Simulation summary

With PBEsol on HSE06 geometries, we obtain for the F–F complex (F_O–F_O) in hexagonal germanium(IV) oxide (charge -1, spin 1/2, about C1 symmetry, nucleus: Ge with 3 O at 1.81 to 1.82 Å and 1 Ge at 2.67 Å, 2.67 Å from the atom with the most spin) (remark: this charge is never the stable one) a ⁷³Ge quadrupolar coupling constant of 38.6 MHz and a spin-up minus spin-down electron count in the atom's Voronoi cell of 0.263 electrons.